formula & case & method & remark & result \\
\hline
C11b WSi$_{2}$ with Si substituted on W sites at the (103)[010] symmetric tilt grain boundary & 1 antisite/1.00 nm² & r2SCAN & not checked against measurements & minimum segregation energy over all sites, relative to a substitutional site in bulk WSi$_{2}$ (negative if bound) -1.56 eV \\
Si-site W at the commensurate tetragonal WSi$_{2}$(110)/TiN(111) heterointerface, N-terminated on the TiN side & substituting on the most open Si site, one antisite atom per 0.71 nm², matched at 4:9 surface cells, rotated by 0.2°, TiN strained by 1.2% and 0.4% & r2SCAN & not checked against measurements; an idealized interface, with no sites tried inside the TiN; the antisite atom relaxes over 1 Å off that site & segregation energy E$_{seg}$ (zero: solute substituting in bulk WSi$_{2}$, negative: bound) -2.33 eV \\